With r²SCAN, we obtain for inverse Heusler Fe2CoSi an average formation energy E_f for a vacancy set of 1.07 eV.
With r²SCAN, we obtain for NaCl-type tungsten mononitride (no spin) a ΔHf of 0.3 eV per atom. When WN (phase not stated) is measured, the formation enthalpy is -24 kJ/mol.
With r²SCAN, we obtain for YPd3Ga2 (P6_3/mmc) a B0 of 127 GPa.
With r2SCAN+U, we obtain for Ni8Co3Ge(PO4)8 (P1) a B0 of 103 GPa.
With r²SCAN, we obtain for Hf4TlC3 (P6_3/mmc) a net magnetic moment μ of 0.0 μB per atom.
With r²SCAN, we obtain for a (21-31)-oriented surface of ScZrMnNi3 (R3m) a surface energy per unit area of 2.1 J/m^2.
With r²SCAN, we obtain for a (01-12)-oriented surface of LaMgNi2Ge2 (P-3m1) (remark: on (01−12), nearest to La and Ni) an Ea(NH3* dissociation, r2SCAN) of 0.67 eV, an energy of the NH3 dissociation transition state with the r2SCAN functional of -0.32 eV and a r2SCAN final-state (FS) energy of NH3 split into neighbouring adsorbates of -1.64 eV.
With r2SCAN+rVV10, we obtain for Hf2CoIn (Fm-3m) a net magnetic moment μ of 0.0 μB per atom.
With RPBE, we obtain for a (001)-oriented surface of Zr2CoNi (Amm2) a DFT (RPBE) adsorption energy for H* of -0.803 eV.
With r2SCAN+rVV10, we obtain for full-Heusler MgPd2Sb (face: (1 1 1), rich: Sb) a surface energy of the most stable (111) termination in the Sb-rich limit of 0.70 J/m^2 and a work function of the energetically preferred (111) termination in the antimony-rich limit of 4.96 eV.
Calculations on a (130)-oriented surface of Hf2ZrGaN (Cmcm) with the study of adsorption in HSE06 (starting from r2SCAN's structures) yield a hydrogen adsorption energy calculated with the HSE06 hybrid functional of -1.31 eV.
With r²SCAN, we obtain for a (100)-oriented surface of YInN2 (Pna2_1) a surface energy per unit area of 1.3 J/m^2.
With r²SCAN, we obtain for Sc2Ni2Al (P4/mbm) a calculated density of 4.88 g/cm^3, an E_compound − E_competing phases of 63 meV per atom, a cohesive energy Ec of 4.72 eV per atom and a total DOS at the Fermi energy of 0.70 per eV per atom.
With r²SCAN, we obtain for a (100)-oriented surface of FeGa4 (Im-3m) a r2SCAN E_ads(H2O, molecular) of -0.53 eV.
Calculations on the (001) surface of BaNi2Ge2 (I4/mmm) (no spin) with r²SCAN yield a surface energy per unit area of 0.8 J/m^2.
With r²SCAN, we obtain for ZrMo2O8 (zirconium(IV) molybdate) (P-3m1) an ion-clamped dielectric constant of 3.89.
Calculations on the (10-13) surface of SrCuBi (P63/mmc) with r²SCAN yield a surface energy per unit area of 0.7 J/m^2.
Calculations on Li2SrGeS4 (I-42m) with r²SCAN yield a calculated density of 2.98 g/cm^3, an E_compound − E_competing phases of -40 meV per atom and a cohesive energy Ec of 4.02 eV per atom. Measurements on it find a density of 3.027 g/cm³ (tetragonal, X-ray density).
With the study of a defect (r2SCAN, against HSE06's band edges), we obtain for the Al interstitial in LaTa7O19 (lanthanum heptatantalate) (P-6c2) a ΔEf of the defect at midgap under optimal growth conditions for its formation of -3.54 eV and an interstitial formation energy at mid-gap (elemental reference) of -5.38 eV.
With r2SCANh, we obtain for Y12Bi3AsO28 (C2/m) a calculated bandgap energy of 3.0 eV.
Calculations on Ti3NiN (Cmcm) with r²SCAN yield a net magnetic moment μ of 0.0 μB per atom.
Calculations on Ag3SbSe4 (I-42m) with HSE06+D3 yield a net magnetic moment μ of 0.0 μB per atom.
Calculations on ZrGe2 (Cmcm) with PBEsol yield a ΔHf of -0.7 eV per atom.
With r²SCAN, we obtain for Ca12Ag5In (Immm) a B0 of 28 GPa.
Calculations on AgHg2GaTe4 (I-42m) with HSE06 yield a calculated bandgap energy of 0.6 eV.
With r2SCAN+rVV10, we obtain for Ca2CdSe3 (C2/c) a volume per atom of 25 Å3/atom.
Calculations on chalcopyrite LISe (I-42d) with r2SCAN+rVV10 yield a shallow-donor binding energy in the hydrogenic effective-mass approximation of 54.4 meV, an orbit radius of a donor electron in the hydrogenic model of 16.2 Å and a total (electronic + ionic) dielectric constant ε0 for screening of a point charge of 8.2.
With r2SCANh, we obtain for Zn8Al15VO32 (R-3m) a calculated density of 4.69 g/cm^3 and an E_compound − E_competing phases of 4 meV per atom.
Calculations on Sc4GeS2 (Cmcm) with r²SCAN yield a ΔHf of -1.5 eV per atom.
With r²SCAN, we obtain for YCo3Ga2 (P6/mmm) a transport spin polarisation Pt (negative for minority spin) of 0.00 %, a minimum plasma energy ħω_p over all directions of 1.65 eV, a highest Drude plasma frequency along any direction of 2.01 eV, a ρλ figure of merit of 31.0 10⁻¹⁶ Ω m², a resistivity times electron mean free path along the axis where the product is smallest of 25.8 10⁻¹⁶ Ω m² and a ρλ along the worst axis of 34.5 10⁻¹⁶ Ω m².
With r2SCAN0, we obtain for BaCaHf7O16 (R3) a calculated direct gap Eg^dir of 7.43 eV, a calculated density of 8.98 g/cm^3 and an E_compound − E_competing phases of 31 meV per atom.
Calculations on Li3Nd3Te2O12 (Ia-3d) with PBEsol (remark: 4f moments left out) yield a net magnetic moment μ of 0.0 μB per atom.